1. amorphous InGaZnO4, O atom (bonded to 2 In and 1 Zn; 2.44 Å from the defect) at interstitial H (charge -1; as a hydroxyl; nearest metals Zn at 2.3 Å, Zn at 2.5 Å, Zn at 2.6 Å, In at 2.7 Å and Ga at 3.3 Å): HSE06 on r²SCAN geometries (remark: such values missed their lab check; a learned potential made the glass; it may ionize in a larger cell; metals trap two of the electrons, and in HSE06 such forms are almost never as stable as charge +1) ¹⁷O quadrupolar coupling constant C_Q 4.84 MHz